DFT results

crystal & space group & case & functional & remark & result \\
\hline
cubic La$_{2}$Au$_{6}$In & Fm-3m, No. 225 & fixed Sr$_{2}$Au$_{6}$In cell & r2SCAN & doubtful & density of states within about 0.2 eV of the Fermi level 0.520 states/eV per atom \\
tetragonal Ba$_{5}$Sb$_{2}$OTe & P4/mmm, No. 123 & fixed Ba$_{5}$Sb$_{2}$OSe cell & HSE06 & - & calculated band gap 1.05 eV \\